Computed values

Ge1 N2 O1 Si1 (Cm), (001) biaxial strain, ε = -1%; PBEsol (remark: doubtful); hole mass (harmonic mean over directions) 3.123 m_e